Calculated properties

* TiSe2 (titanium(IV) selenide), nanosheet, -2% in-plane biaxial strain: PBE density of states within about 0.2 eV of the Fermi level 0.318 states/eV per atom, energy relative to the unstrained cell 7.371 meV/atom, mean in-plane stress, positive in tension -1.471 N/m